low-density a-InGaZnO4 (ρ = 5.24 g/cm³), O atom (bonded to 1 In, 1 Ga and 1 Zn; 2.96 Å from the defect) at an O vacancy holding one H (charge -1; as H on metal; the missing O was bonded to 2 Ga and 1 Zn; nearest metals Zn at 1.5 Å, Ga at 1.7 Å, Ga at 2.1 Å, In at 3.3 Å and In at 3.8 Å) / r²SCAN (remark: not checked against measurements; a learned potential made the glass; metals trap two of the electrons, and in HSE06 such forms are almost never as stable as charge +1; without the cell's charged background, about 0.2 eV higher per unit of positive charge; with the core hole its sign may differ) / initial-state O 1s binding-energy shift (relative to its element's mean in the defect-free film): -0.09 eV / initial-state O 1s binding-energy shift (relative to the same atom without the defect): 0.08 eV